First-principles data

Formula & Symmetry & Case & Method & Remark & Result \\
\hline
Ti$_{8}$MnWCo$_{2}$ & #12 & +1.5% shear strain between [100] and [010] & DFT-PBEsol & - & N(E) within ~0.4 eV of E$_{F}$ 1.307 states/eV per atom; elastic strain energy 0.847 meV per atom; shear stress σ$_{s}$ 1.256 GPa \\
AgIn$_{4}$I$_{5}$ & #166 & - & PBEsol0 & without LO-TO splitting & highest-frequency Γ mode without LO–TO splitting 110 cm⁻¹ \\
Ti$_{2}$CoPd$_{2}$Si$_{4}$ & #164 & -0.8% uniaxial strain along [11-20] & HISS & - & N(E) within ~0.2 eV of E$_{F}$ 0.406 states/eV per atom; elastic strain energy 0.251 meV per atom; uniaxial tensile stress (negative in compression) -0.681 GPa \\
TiMoCo$_{6}$ & #225 & - & vdW-DF2 & - & calculated band gap 0.00 eV \\
RbLiHfF$_{6}$ & #149 & - & vdW-DF-C09 & doubtful & hole effective mass m$_{h}$* harmonically averaged over directions 5.321 m₀ \\
In$_{4}$MnPd$_{5}$ & #123 & on the lattice of Mg4MnPd5 & SevenNet-l3i5 (machine-learned potential) & - & modulus of rigidity (Hill average) 24.86 GPa; Young's modulus (Voigt–Reuss–Hill average) 71.12 GPa; single-crystal elastic constant C11 174.1 GPa; single-crystal elastic constant C12 160.8 GPa; single-crystal elastic constant C13 171.3 GPa; single-crystal elastic constant C33 206.0 GPa \\
Zr4C3P & R-3m & - & PET-OMat-S (machine-learned potential) & without LO-TO splitting & highest-frequency Γ mode without LO–TO splitting 598 cm⁻¹ \\
Cd$_{2}$InSbO$_{6}$ & #146 & - & DFT-PBEsol & - & heat of formation -1.43 eV/atom \\